Computed values

compound, symmetry, theory, formation energy [eV atom⁻¹]
Cd3SSeTe, P3m1, DFT (PBE), -0.5